Computed values

Compound	Symmetry	Case	Method	Volume per atom [Å3/atom]
Ti2TaVC4	C2/m	-1.5% biaxial strain in the (001) plane	GFN1-xTB (tight binding)	8.5